At the DFT-PBEsol level, Zr4Rh4BiSb3 [P-43m] (remark: doubtful) shows an average ε_∞ of 16.87 and a static refractive index n(0) averaged over directions of 4.108.
At the DFT-PBEsol level, KLi2Sb [Amm2] (remark: doubtful) shows an average ε_∞ of 6.638 and a static refractive index n(0) averaged over directions of 2.576.
At the r²SCAN+D3(BJ) level, monoclinic Na2K2CsH5 [C2/m] shows an average ε_∞ of 2.739 and a static refractive index n(0) averaged over directions of 1.655.
According to r²SCAN+D3(BJ)-ATM, tetragonal TaCs2OI4Br [I4mm] has an average ε_∞ of 3.716 and a static refractive index n(0) averaged over directions of 1.928.
At the EV93 level, orthorhombic K3HF2 [Immm] shows an average ε_∞ of 2.102 and a static refractive index n(0) averaged over directions of 1.450.
According to DFT-PBEsol, orthorhombic IrCuGeS4 [Imma] (remark: doubtful) has an average ε_∞ of 13.25, a directionally averaged lattice thermal conductivity κ_L at 300 K of 15.44 W/m-K, an average lattice thermal conductivity of the isotopically pure crystal at 300 K of 15.68 W/m-K and a static refractive index n(0) averaged over directions of 3.640.
At the DFT (r2SCAN) level, orthorhombic KRb3H4 [Cmmm] shows an average ε_∞ of 2.628 and a static refractive index n(0) averaged over directions of 1.621.
At the DFT-PBEsol level, In3GaS2Se4 [Cm] shows an average ε_∞ of 5.587 and a static refractive index n(0) averaged over directions of 2.364.
At the DFT-PBEsol level, tetragonal Na2Ca2SbBi [P4mm] (remark: doubtful) shows an average ε_∞ of 8.140 and a static refractive index n(0) averaged over directions of 2.853.
At the r²SCAN+D3(BJ) level, tetragonal TaPO5 [P4/nmm] shows an average ε_∞ of 3.716, a static refractive index n(0) averaged over directions of 1.928 and a Δn (n_e − n_o) of 0.053.
At the DFT (r2SCAN) level, monoclinic InAl3Ca2O8 [Pm] shows an average ε_∞ of 3.279 and a static refractive index n(0) averaged over directions of 1.811.
According to DFT-PBEsol, rhombohedral SrCP2 [R-3m] (remark: doubtful) has an average ε_∞ of 8.005 and a static refractive index n(0) averaged over directions of 2.829.
According to DFT-PBEsol, tetragonal Mg4RbPAs2 [P4/mmm] (remark: doubtful) has an average ε_∞ of 7.546, a directionally averaged lattice thermal conductivity κ_L at 300 K of 1.865 W/m-K, a 300 K lattice thermal conductivity (LTC) transverse to the c axis of 2.542 W/m-K, a lattice thermal conductivity κ_L along c at 300 K of 0.512 W/m-K, an average lattice thermal conductivity of the isotopically pure crystal at 300 K of 1.909 W/m-K and a static refractive index n(0) averaged over directions of 2.747.
At the DFT-PBEsol level, Ba2YSbO6 [R-3] shows an average ε_∞ of 4.339, a static refractive index n(0) averaged over directions of 2.083 and a Δn (n_e − n_o) of -0.001.
According to r²SCAN+D3(BJ), alpha-V2Zn2O7 [C2/c] (shear strain of +2.25% between the [010] and [100] directions) has an average ε_∞ of 4.149 and a static refractive index n(0) averaged over directions of 2.037.
At the DFT (LDA) level, tetragonal Li7O2Cl3 [I4/mmm] shows an average ε_∞ of 3.171, a static refractive index n(0) averaged over directions of 1.781 and a Δn (n_e − n_o) of -0.004.
According to AM05, BaGeF6 [Fm-3m] has an average ε_∞ of 1.843, a static refractive index n(0) averaged over directions of 1.358 and a Δn (n_e − n_o) of 0.000.
According to DFT (r2SCAN), triclinic Hg2SiSe3S [P1] has an average ε_∞ of 7.975 and a static refractive index n(0) averaged over directions of 2.824.
At the DFT (r2SCAN) level, triclinic LaTeO3F [P-1] shows an average ε_∞ of 3.072 and a static refractive index n(0) averaged over directions of 1.753.
At the HLE16 level, rhombohedral MgSiF6 [R-3] shows an average ε_∞ of 1.724, a static refractive index n(0) averaged over directions of 1.313 and a Δn (n_e − n_o) of 0.002.
At the DFT-PBEsol level, CsRbLi2Te2 [P4mm] shows an average ε_∞ of 4.714, a static refractive index n(0) averaged over directions of 2.171 and a Δn (n_e − n_o) of -0.101.
According to SG4, rhombohedral Sc2S2Se [R-3m] has an average ε_∞ of 7.594, a static refractive index n(0) averaged over directions of 2.756 and a Δn (n_e − n_o) of -0.733.
At the r²SCAN+D3(BJ) level, Cu2B2STe3 [C2] (remark: doubtful) shows an average ε_∞ of 10.57 and a static refractive index n(0) averaged over directions of 3.252.
At the DFT-PBEsol level, tetragonal AlGaBaS4 [P4/nbm] shows an average ε_∞ of 4.941, a static refractive index n(0) averaged over directions of 2.223 and a Δn (n_e − n_o) of 0.152.